Simulation summary

Task: estimate the the Bethe-Salpeter equation for an X-ray absorption spectrum (on r2SCAN's bands) result for BaBi₂OF₁₀ (No. 2).
Answer: X-ray absorption cross section at the first maximum of the oxygen K edge from the Bethe–Salpeter equation 3.02 Mb

Q: What does the Bethe-Salpeter equation for an X-ray absorption spectrum (on r2SCAN's bands) give for tetragonal WO₃ (No. 129) (remark: at one of O's 2 sites)?
A: The X-ray absorption cross section at the first maximum of the oxygen K edge from the Bethe–Salpeter equation is 1.65 Mb.